* diffusion of the interstitial H along the (011) twin boundary in MnP-type NiSi: r2SCAN (remark: not checked against measurements) defect formation energy at the boundary minus that of the same defect in bulk NiSi -0.12 eV